Calculated properties

Compound; Symmetry; Method; Formation energy from the elements [eV atom⁻¹]
CdGeTeO6; P312; RPA@r²SCAN; -1.49